DFT results

PBEsol + spin-orbit coupling + Landauer transport predicts that the interface formed by joining the bcc tungsten (110) and C49 ZrSi2 (001) surfaces (bottom layer named first, 12:3 surface-cell coincidence, residual strain ≤ 2.2%, close-packed rows at 17° to those of the preceding crystal) (remark: the same calculation in r2SCAN missed its lab check on sharp joins of pure metals; an idealized interface; may not be converged) has a RA product of 3.75 fΩ m², a mean electron reflection probability for incidence from the lower W of 77.1 %, a ⟨R⟩ from the top ZrSi2 side of 55.1 % and a specific Landauer conductance (per unit area) of 0.1760 ×10¹⁵ S/m².

transition-state theory on rev-vdW-DF2//r2SCAN+rVV10 predicts that HfI4 adsorbed on bare cubic TaN(100), distorted (1.54 nm² cell) (remark: not checked against measurements; a structure isn't fully relaxed; its electronic state is in doubt; the ideal slab's distortion is peculiar to this cell) has a molecular desorption activation energy from the local Arrhenius slope at 250 °C of 3.92 eV, a log10 of the molecular desorption rate constant in s⁻¹ at 150 °C of -27.9, a log10 of the molecular desorption rate constant in s⁻¹ at 250 °C of -18.9, a log10 of the molecular desorption rate constant in s⁻¹ at 350 °C of -12.9 and a log10 of the molecular desorption rate constant in s⁻¹ at 450 °C of -8.5.

B3LYP-D4/C-PCM with no outer waters predicts that aqueous [As(C3H2O4)(OH)4]⁻ (trigonal bipyramidal, singlet, ligand bound by 1 carboxyl O; ligand, in any protonation state: malonate) has an As-O(carboxy) bond length of 1.975 angstrom, a shortest As–O(hydroxo) bond distance of 1.733 angstrom and a longest As–O(hydroxo) distance of 1.793 angstrom.

r2SCAN+rVV10//rev-vdW-DF2 predicts that the reaction Ti(CH3)2Cp2* → Ti(cyclo[CCHCHCHCH])(CH3)2(Cp)* + H* on Al-terminated Al3Ti(110) precovered with 2.7 CH3CH(CH2)CH3 per nm² (slab area 1.87 × 10⁻¹⁴ cm² per cell) (remark: the same calculation in rev-vdW-DF2 missed its lab check on clean surfaces' barriers; the barrier may be too high, as the path starts above the reactants' lowest state) has an apparent activation barrier, referenced to the gas-phase reactant of 0.69 eV.

ωB97M-V/SMD//B3LYP-D4 predicts that the transition state in the aqueous cleavage of the Hf-O bond of Hf(OH)3-OTi(OH)3 (a cluster model of doped or mixed HfO2) by OH⁻ (3 further explicit waters, etchant at 1 mol/L, hydrolysis; at this point: Hf-O breaks) has a Hf(central)–O(leaving) Wiberg index of 0.04, a net atomic charge of the hafnium centre from intrinsic atomic orbitals of 1.75 e and a partial charge on the leaving oxygen from intrinsic atomic orbital analysis of -0.78 e.

HSE predicts that missing O atom with N added, near the boundary of amorphous Al2O3 on amorphous InGaZnO4 (at a depth of 2.4 Å in amorphous InGaZnO4 from interface 1) (remark: one site in one model) has a total spin magnetic moment (q = +2) of 1 μB, a shortest interatomic distance from the N atom to a bonded neighbour, O, charge state +2 of 1.346 angstrom, an IAO atomic charge of N for the defect in charge state +2 of -0.40 e and a Hirshfeld spin on the main spin-bearing atom, N, q = +2 of 0.65 μB.

r²SCAN gives H at the Σ3 (112)[1-10] symmetric tilt grain boundary in fcc Rh (substituting for Rh 0.1 Å from the boundary plane, one solute atom per 0.71 nm²) (remark: this method missed its lab check; the solute relaxes over 1 Å off that site) a ΔE_seg from a bulk Rh interstitial site (negative = attractive) of 1.09 eV.

r2SCAN-D4//PBE0-D3(BJ) predicts that the gas-phase reaction Re(CO)5 → Re(CO)4 + CO (remark: not checked against measurements) has a bond strength as the dissociation enthalpy at T = 298 K of 221.6 kJ mol⁻¹.

PBE0-D3(BJ) predicts that gaseous Al(iPr-amd)I2 (iPr-amd: N,N'-diisopropylacetamidinate) has a μ of 6.42 D, a HOMO level of -6.72 eV, a theoretical HOMO/LUMO gap, ΔE(H-L) of 6.11 eV, a zero-point energy of 650.1 kJ mol⁻¹ and a standard molar entropy S°_m(298 K) of 584 J/(mol K).

RPBE//rev-vdW-DF2 gives the reaction Sc(N(CH3)2)3* + H* → Sc(N(CH3)2)2* + HN(CH3)2* on Al/Sc-terminated Al3Sc(111) (remark: the saddle is only one stage's, and another may be higher; DFT didn't follow the whole path) a barrier height from the separately adsorbed reactants of 0.94 eV.

r2SCAN+rVV10 gives TaF5 adsorbed on the clean C54 TiSi2(001) surface (molecular adsorption, coverage 0.64 nm⁻²) (remark: the thin slab distorts; the surface is metastable, as it has a lower form; at best metastable, as a reacted form is lower in r2SCAN+rVV10) a deformation energy of the substrate of 0.42 eV, an adsorbate distortion energy of 2.69 eV, an adsorbate-surface interaction energy E_int at the adsorbed geometry of -5.73 eV, a change in nonlocal dispersion energy on adsorption of -0.39 eV, a change in zero-point energy upon adsorption of -0.01 eV and a maximum adsorbate vibrational wavenumber (harmonic approximation) of 616 cm-1.

RPBE//rev-vdW-DF2 gives the elementary step SiF4* + * → SiF3* + F* on Ir(211) (remark: not checked against measurements) a surface reaction energy ΔE, each adsorbate in its own cell of 0.01 eV.

RPBE//rev-vdW-DF2 predicts that the reaction cyclo[CCCHCHCH]* → CCHCHCHC* on Mo/Si-terminated tetragonal MoSi2(110) (remark: a much lower path may exist) has a forward barrier Ea,fwd, referenced to the adsorbed reactant of 1.62 eV.

GGA-PBEsol gives F at the Rh(111)‖3C-SiC(111) coincidence interface, SiC being Si-terminated (solute coverage 1 atom per 0.75 nm², 4:3 coincidence cell, 30° rotation, SiC strained 0.7% and 0.7%) (remark: the same calculation in r2SCAN missed its lab check; an idealized interface, with no sites tried inside the SiC; the conductor would break within itself first; includes a transfer of charge that parted faces wouldn't have) a ΔW_sep per solute atom (Rice-Wang), solute on the SiC fracture surface, negative for embrittlement of -4.73 eV.

RPBE//rev-vdW-DF2 gives SiH2I2 adsorbed on Si-terminated PtSi(011) (axes b < a < c) precovered with 6.3 Cl per nm² (slab area 1.58 × 10⁻¹⁴ cm² per cell) (remark: the same calculation in rev-vdW-DF2 missed its lab check on clean surfaces; the surface itself rearranges) an adsorption energy, with more negative values meaning stronger binding of 0.22 eV.

PBEsol + dilute-defect thermodynamics predicts that HfSi2 (Cmcm) (0.2 at.% excess Hf) (remark: the same calculation in r2SCAN missed its lab check on diffusion in compounds; a lower path may exist) has an effective diffusion activation energy, Hf vacancy mechanism, c direction, 300 °C, including vacancy formation and migration of 7.94 eV, an Arrhenius activation energy of Dc for the Si antisite-vacancy pair at 300 °C, including defect formation and migration of 10.39 eV, an effective activation energy for divacancy-mediated diffusion along the c axis at 300 °C (formation + migration) of 4.91 eV and a Q_eff (Hf interstitial, ∥ c, 300 °C), formation plus migration of 5.66 eV.

optB88-vdW//rev-vdW-DF2 gives the reaction W(C6H6)2* → W(cyclo[CCHCHCHCHCH])(C6H6)* + H* on Si-terminated tetragonal WSi2(112) (remark: the same calculation in rev-vdW-DF2 missed its lab check; the barrier may be too low, as DFT didn't follow the whole path; the barrier may be far too high, as the path may not begin at the reactant's lowest pose; no saddle, as the path falls straight to the products) a maximum energy along the proposed reaction path, relative to the adsorbed reactant of 0.47 eV and an E_max of the proposed path vs. gas-phase reactant of -0.90 eV.

r2SCAN+rVV10//rev-vdW-DF2 gives the elementary step AlHCl* + * → AlCl* + H* on Ru(0001) (remark: the same calculation in rev-vdW-DF2 missed its lab check) a forward barrier Ea,fwd, referenced to the adsorbed reactant of 0.06 eV.

optB88-vdW//rev-vdW-DF2 gives the reaction Mo(CH2CHCH2)* + H* → Mo* + CH3CHCH2* on Mo(321) (remark: the same calculation in rev-vdW-DF2 missed its lab check; the saddle is only one stage's, and another may be higher; DFT didn't follow the whole path) a barrier height from the separately adsorbed reactants of 1.22 eV.

r2SCAN+rVV10 predicts that an N atom (in H6NSi2; bonded to 2 Si, and to Si of the surface) of reacted trisilylamine (split into H6NSi2 (on Si) and SiH3 (on O)) on dried amorphous SiO2, with strained, exposed Si and 1.4 free OH per nm² (coverage 0.69 per nm²) (remark: one small patch, and a learned potential made the glass; the surface is metastable, as it has a lower form; other products may be lower) has a length of the N–Si bond of 1.74 angstrom, a N–Si bond length to the surface of 1.70 angstrom and a height relative to the topmost heavy atom of the surface before adsorption of 0.6 angstrom.

scalar-relativistic r2SCAN gives a pair of neutral Zn and Hf atoms in vacuum (lowest electronic state found, interaction energy divided by the bare nuclear Coulomb repulsion) (remark: not checked against measurements; lacks spin-orbit coupling, which matters here) a screening function at r = 1 Å of 0.00500, a screening function at r = 1.1 Å of 0.00346, a screening function at r = 1.2 Å of 0.00240, a screening function at r = 1.3 Å of 0.00168, a screening function at r = 1.4 Å of 0.00119 and a screening function at r = 1.5 Å of 0.000845.

GGA-PBEsol predicts that Ge-doped, O-deficient polar orthorhombic Pca2_1 ZrO2 with Ge on 6.25% of cation sites and uncompensated vacancies on 3.12% of O sites (zero stress, one Zr30Ge2O62 special quasirandom structure (SQS)) (remark: not checked against measurements) has an average low-frequency dielectric constant at constant strain of 30.9, an average ion-clamped dielectric constant ε∞ of 5.59, a static dielectric tensor component ε11 at fixed strain, with 1 along the long axis a of 32.3, an εb at fixed strain (static) of 29.3 and a static dielectric constant parallel to the polarization axis c at constant strain of 30.9.

HSE06 ΔSCF on r2SCAN geometries predicts that the nearest metal to an H on metal at an O vacancy holding one H (charge +1) in amorphous In-Ga-Zn oxide (In:Ga:Zn = 1:3:2) (remark: not checked against measurements; a learned potential made the glass) has a dispersion (1 s.d.) of gallium 2p core-level shifts among the 14 such sites occupied by gallium of 0.29 eV.

r2SCAN with HSE06 band edges predicts that Cl on Si's site in diamond cubic Si (Fd-3m) has a ZPL position for hole capture by a center of charge 0 of 0.80 eV.

r2SCAN+rVV10 gives the band of the antisymmetric N-H stretch of hydrogen-bonded NH2 bonded to Si (one mode per cell) at the reacting site after the step N-H* + MoCl5 → N-MoCl4* + HCl on β-Si3N4(0001) with 6.0 NH2 and 6.0 NH per nm² (1.5 nm² cell) (remark: such values missed their lab check in r2SCAN+rVV10; the product may have lower forms; rough for a hydrogen-bonded group) an anharmonic frequency (Morse estimate) of 3396 cm-1.

GGA-PBEsol gives wurtzite AlN alloyed with Lu at 8.33% of the cation sites ((0001) film, equibiaxial strain -1%, one SQS realization (Al44Lu4N48), single polarization domain) (remark: the same calculation in r2SCAN+rVV10 missed its lab check) a d33,f (clamped film, out-of-plane) of 4.72 pm/V.

r2SCAN with HSE06 band edges + a polaron self-interaction correction predicts that K replacing In in ZnInGaO4 (R3m, no. 160) has a ZPL of the conduction-band-to-defect transition (initial charge state -1) of 1.82 eV, a relaxation energy for electron capture in charge state -1 of 0.89 eV, a mean phonon energy ħω for electron capture at q = -1 of 47 meV, a HR factor S, lower limit (e⁻ capture, charge state -1) of 19.0, a classical activation energy for non-radiative electron capture by a centre of charge -1 of 0.25 eV and an emission FWHM at 300 K for electron capture in charge state -1 of 0.57 eV.

HSE06 ΔSCF on r2SCAN geometries gives amorphous In-Zn oxide (In:Zn = 1:1) (defect-free) (remark: such values missed their lab check; a learned potential made the glass) a change in the mean binding-energy difference O 1s less In 3d (relative to crystalline In2O3, mean over 4 quenched samples) of -0.09 eV, a change in the mean binding-energy difference O 1s less In 3d (relative to crystalline In2O3, lowest of 4 quenched samples) of -0.16 eV, a change in the mean binding-energy difference O 1s less In 3d (relative to crystalline In2O3, highest of 4 quenched samples) of -0.01 eV, a 1σ of Δ⟨EB(O 1s) − EB(In 3d)⟩ over 4 quenched samples of 0.08 eV, a change in the mean binding-energy difference O 1s less Zn 2p (relative to crystalline ZnO, mean over 4 quenched samples) of -0.49 eV and a change in the mean binding-energy difference O 1s less Zn 2p (relative to crystalline ZnO, lowest of 4 quenched samples) of -0.55 eV.

PBEsol (partly with r2SCAN force constants) + T-matrix and Boltzmann transport predicts that Er replacing In in bixbyite In2O3 (In position of site symmetry C2, charge state 0, defect density 1E20/cm³) (remark: the same calculation in r2SCAN missed its lab check) has an average inverse relaxation time for phonon-defect scattering at 0.5 THz of 0.0058 ns⁻¹, an average inverse relaxation time for phonon-defect scattering at 1 THz of 0.11 ns⁻¹, an average inverse relaxation time for phonon-defect scattering at 1.5 THz of 0.72 ns⁻¹, an average inverse relaxation time for phonon-defect scattering at 2 THz of 3.5 ns⁻¹, an average inverse relaxation time for phonon-defect scattering at 3 THz of 22 ns⁻¹ and an average inverse relaxation time for phonon-defect scattering at 4 THz of 22 ns⁻¹.

rev-vdW-DF2 predicts that Ni(PF3)4 on Al/Ni-terminated NiAl(110) at an initial Al adatom coverage of 12.2 × 10¹⁴ cm⁻² (slab area 1.64 × 10⁻¹⁴ cm² per cell) (remark: this method missed its lab check on clean surfaces) has an adsorption energy, with more negative values meaning stronger binding of -0.48 eV and a change in adsorption energy relative to the clean surface (positive = weaker binding) of -0.03 eV.

ωB97X-D3(BJ) predicts that the initial complex formed between NbF5 and H2O2 in the gas phase before protolytic cleavage to Nb(OOH)F4 and HF (singlet spin state) has a scissile Nb–F bond distance of 1.90 angstrom, a Mayer bond order of the Nb–F bond broken in the reaction of 0.83, a scissile H–O bond distance of 0.98 angstrom, a Mayer bond order of the H–O bond broken in the reaction of 0.94, a r_Nb–O (bond formed during the reaction) of 2.33 angstrom and a Mayer bond order (MBO) of the Nb–O bond created during the reaction of 0.34.

rev-vdW-DF2 predicts that splitting of molecularly adsorbed O2 into 2 O adatoms on N/Ti-terminated TiN(100) (remark: not checked against measurements) has a surface reaction energy ΔE, each adsorbate in its own cell of -3.04 eV.